According to r²SCAN, Al5Cu4Sr2 (space group Fmmm) has a computed band gap of 0.00 eV.

According to r²SCAN, Al5InCaBa4 (space group P-6m2) has a volume of 31.4 Å³/atom.

According to HSE06, Cr5RbO8 (space group C2/m) has a computed band gap of 4.23 eV.

According to r²SCAN, Cd3Sc (space group P63/mmc) has a shear modulus of 28.5 GPa, a Young's modulus of 75.2 GPa, a Poisson ratio of 0.32, a density of 7.52 g/cm³, a hydrostatic bulk modulus of 69.7 GPa and a universal anisotropy index of 0.51.

At the r2SCAN+rVV10 level, C12H10Cl2N2 (space group P21/c) shows a volume of 10.2 Å³/atom.

According to r²SCAN, IrNi3 (space group R-3m) has an energy of formation of 0.06 eV/atom.

At the r2SCAN+rVV10 level, Ga2Ca2Se2S3 (space group P-3m1) shows a mean Bader charge (Ca) of 1.50 e, a mean Bader charge (Ga) of 1.16 e, a mean Bader charge (Se) of -0.73 e and a mean Bader charge (S) of -1.29 e.

According to r²SCAN, In3AuCa (space group I4mm) has a states at the Fermi level of 0.28 per eV per atom.

According to r2SCAN+U, LiTi3O6 (space group Cm) has a largest spin moment within a sphere of 0.63 μB.

According to r2SCAN+rVV10, Al2CaSe4 (space group I422) has a gap slope with pressure of -33.1 meV/GPa, a computed gap slope with log volume of 1.27 eV, a computed least direct gap slope with log volume of 1.59 eV and a hydrostatic bulk modulus of 38.5 GPa.

According to r²SCAN, Pd8P2S (space group C2/m) has a states at the Fermi level of 0.52 per eV per atom.

At the r2SCAN+rVV10 level, CuGaCr4Te8 (space group F-43m) shows a volume of 25.7 Å³/atom.

According to r²SCAN, MoTiSb4 (space group Cm) has a quadrupole coupling size (Mo) of 3.76 MHz and a highest NQR line (Mo) of 1.03 MHz.

At the r2SCAN+rVV10 level, CsYTe4 (space group P4/nbm) shows a gap slope with pressure of -26.4 meV/GPa, a computed gap slope with log volume of 0.78 eV, a computed least direct gap slope with log volume of 1.28 eV and a hydrostatic bulk modulus of 29.7 GPa.

According to r²SCAN, IrRh5Mg4 (space group P4/mmm) has an energy of formation of -0.30 eV/atom.

According to r2SCAN with spin–orbit coupling, Rh4CrTi5 (space group P4/mmm) has a magnetic anisotropy constant of -0.051 MJ/m³ and a magnetic anisotropy energy of -0.047 meV per magnetic atom.

According to r²SCAN, NiScSb (space group P63/mmc) has a states at the Fermi level of 0.54 per eV per atom.

According to HSE06, W2LaTlO8 (space group C2/m) has a computed band gap of 4.03 eV.

At the r²SCAN level, terbium tantalate (space group C2/c) shows an elastic constant (C46) of -5.6 GPa.

At the r2SCAN+rVV10 level, RuAg3Br7 (space group Cm) shows an energy of formation of -0.34 eV/atom.

At the r2SCAN shifted to the HSE06 gap level, BaPb3Br4F4 (space group P4mm) shows a refractive index at long wavelengths of 2.08, an electronic permittivity of 4.32, a refractive index at 589 nm of 2.15, a birefringence at long wavelengths of 0.104, a birefringence at 589 nm of 0.120 and a Abbe number of 22.

At the r²SCAN level, Ru3ScY2 (space group Cmmm) shows a field gradient Vzz (Sc) of 0.28 ×10²¹ V/m², a field gradient's asymmetry (Sc) of 0.48, a quadrupole coupling size (Sc) of 1.50 MHz and a highest NQR line (Sc) of 0.313 MHz.

According to r²SCAN, In2Ni6C (space group P4/mmm) has an absorption of a small sphere in water (400 to 700 nm) of 22 μm²/μm³ and an absorption of a small sphere in water (700 to 1350 nm) of 5.7 μm²/μm³.

At the r²SCAN level, AgHgAsS3 (space group Cc) shows a hole mass (along [10−1]) of 0.85 m_e, a hole mass (at 10° from [101]) of 1.4 m_e and a hole mass (along b) of 2.9 m_e.